[r2SCAN] LaAuIn in P-62m: shortest Au–In bond length = 2.88 Å, shortest La–Au bond length = 3.19 Å
[r2SCAN+rVV10] monoclinic BiSn2Y6Se3 in C2/m: interband part of Im ε(ω) at a photon energy of 0.5 eV = 3.4, interband part of Im ε(ω) at a photon energy of 0.75 eV = 8.6, interband part of Im ε(ω) at a photon energy of 1 eV = 11, interband part of Im ε(ω) at a photon energy of 1.25 eV = 10, interband part of Im ε(ω) at a photon energy of 1.5 eV = 10, interband part of Im ε(ω) at a photon energy of 2 eV = 11
[r2SCAN] cubic TiThRa2O6 in Fm-3m: shortest Ti–O bond length = 2.00 Å, shortest Th–O bond length = 2.31 Å, shortest Ra–O bond length = 3.04 Å
[r2SCAN] orthorhombic W3Lu2O12: E_hull = 0.0 meV per atom, E_coh = 6.75 eV per atom, D_calc = 5.29 g/cm^3, DFT+SOC formation energy = -2.820 eV per atom